When the nearest metal to an H on metal at an O vacancy holding two H (charge +2) in amorphous In-Zn mixed oxide with a molar In-to-Zn ratio of 1:5 is calculated with LAK ΔSCF on r2SCAN geometries (remark: not checked against measurements; a learned potential made the glass; some sites include a lasting rearrangement of the glass), the 1σ of the Zn 2p CLS (N = 5 sites with Zn as that atom) is 0.11 eV.